First-principles data

| Crystal | Method | Remark | Surface reaction energy ΔE, each adsorbate in its own cell [eV] |
|---|---|---|---|
| the reaction SiH3F* → SiH2F* + H* on Mo(111) | RPBE//rev-vdW-DF2 | not checked against measurements | -1.43 |